Compound & Symmetry & System & Method & Cleavage energy E_cl [J/m²] \\
\hline
Ta3TeI7 & P63mc & sheet, 2 layers & rVV10 & 0.4 \\
CaS2O6 & R3 & sheet, 2 layers & DFT-LDA & 0.1 \\
Ca2 Hg1 I4 & R-3m & two-dimensional crystal, 1-layer slab & r2SCAN+rVV10 & 0.2 \\
CdSn7O8 & Pmm2 & sheet, 2 layers & r2SCAN+rVV10 & 0.7 \\
Br6 Cu2 Mo1 & R-3 & two-dimensional crystal, 2L & r2SCAN+rVV10 & 0.3 \\
Hf1 S1 Se3 Sn1 & Pm & two-dimensional crystal, 1-layer slab & r2SCAN+rVV10 & 0.3 \\
SnCl2 (stannous chloride) & C2/m & two-dimensional crystal, 2L & r2SCAN+rVV10 & 0.3 \\
PbO (lead(II) oxide) & P6_3mc & two-dimensional crystal, 2L & rVV10 & 0.4 \\
Hf4 S8 Se2 V1 & Cm & two-dimensional crystal, 1-layer slab & rVV10 & 0.4 \\
F2 Hf1 O6 P2 & P-3m1 & two-dimensional crystal, 1-layer slab & rVV10 & 0.3 \\
Ge1 S1 Se1 & P2_1/c & two-dimensional crystal, 2L & r2SCAN+D3(BJ) & 0.3 \\
Nb1 S8 Se2 W4 & Cm & two-dimensional crystal, 2L & r2SCAN+rVV10 & 0.4 \\